Simulation summary

SrMgPt2Zn (I-4m2), neutral Zn-on-Mg antisite, 25-atom cell, from the pure elements by r2SCAN+SOC (remark: doubtful: it includes the strain energy of another functional's geometry) → formation energy 0.34 eV
Y<sub>2</sub>Ru<sub>3</sub>PtSi<sub>4</sub> (P-4m2, tetragonal), neutral missing Si atom (next to 2 Pt, 2 Ru and 1 Si), 30-atom supercell, referenced to the pure elements by PET-MAD-S 1.6 (machine-learned potential) → formation energy 3.06 eV
Mg<sub>4</sub>Bi<sub>3</sub> (I-43d, cubic), neutral Bi-on-Mg antisite, 28-atom supercell, Bi-rich conditions by r2SCAN+SOC → formation energy 0.70 eV
V<sub>6</sub>AlSn (Pm-3, cubic), neutral missing Al atom, 32-atom supercell, referenced to the pure elements by r2SCAN meta-GGA → formation energy 4.27 eV
In<sub>3</sub>AlAs<sub>3</sub>Sb (Pmm2, orthorhombic), neutral Al-on-Sb antisite, 32-atom supercell, referenced to the pure elements by BEEF-vdW (remark: doubtful: it includes the strain energy of another functional's geometry) → formation energy 2.09 eV
Sc<sub>4</sub>IrCo<sub>2</sub> (R-3m, rhombohedral), neutral Ir-on-Sc antisite (11-fold site), 28-atom supercell, referenced to the pure elements by DFT-LDA (remark: doubtful: it includes the strain energy of another functional's geometry) → formation energy 0.58 eV
Cd<sub>3</sub>ZnSe<sub>3</sub>Te (Pm, monoclinic), neutral missing Se atom (site 1 of 3), 32-atom supercell, referenced to the pure elements by DFT (PBEsol) → formation energy 2.79 eV
BaMg<sub>4</sub>Ge<sub>3</sub> (P4/mmm, tetragonal), neutral Ba self-interstitial, 32-atom supercell, referenced to the pure elements by DFT (PBEsol) → formation energy 1.79 eV
Ga3P2As (C222), neutral P vacancy (site 2 of 3), 24-atom cell, from the pure elements by r2SCAN meta-GGA → formation energy 3.73 eV
Mg<sub>7</sub>In (C2/m, monoclinic), neutral missing In atom, 32-atom supercell, In-rich conditions by DFT (PBEsol) → formation energy 1.39 eV
CoNi3 (P-6m2), neutral Ni vacancy (next to 12 Ni), 36-atom cell, Ni-rich by r2SCAN+rVV10 (remark: doubtful: it includes the strain energy of another functional's geometry) → formation energy 1.69 eV
FeRh4 (I4/mmm), neutral N interstitial, 25-atom cell, Rh-rich by PET-OMat-S (machine-learned potential) (remark: not the ground state) → formation energy 0.83 eV